First-principles data

InGaZnO4 (amorphous), O atom (bonded to 1 In, 1 Ga and 2 Zn; 3.18 Å from the defect) at an O vacancy (charge 0; the missing O was bonded to 1 In and 2 Zn; nearest metals Zn at 1.9 Å, In at 1.9 Å, Zn at 2.3 Å, Ga at 2.8 Å and Ga at 3.0 Å) | DFT-r2SCAN (remark: not checked against measurements; a learned potential made the glass; with the core hole its sign may differ) | initial-state O 1s core-level shift (CLS) from the mean O binding energy in the defect-free film: 0.71 eV | initial-state O 1s core-level binding energy shift relative to the same atom in the defect-free structure: 0.17 eV